compound; symmetry; method; remark; ΔEf [eV per atom]
rhombohedral K5LiSb2; R-3m; OFR2; doubtful: it includes the strain energy of another functional's geometry; -0.48